With GFN1-xTB (tight binding), we obtain for SnSi5C6 in P3m1 a G_Hill of 123.8 GPa, a polycrystalline Young's modulus (Hill) of 308.1 GPa, a c11 of 396.1 GPa and a c12 of 127.3 GPa.
Calculations on an In-on-Mn substitution in a sheet of NiMnCl4 (16.7% In-doped) with PBE yield a work function Φ of 5.25 eV.
With PBE, we obtain for Ta5NbCN2 in P1 a mean interatomic distance between carbon and its 6 nearest neighbouring atoms of 2.176 Å.
With r2SCAN+rVV10, we obtain for a neutral H interstitial in 6R-TaS2 in R3m (24-atom cell) a DOS within ~0.4 eV of EF of 0.412 states/eV per atom.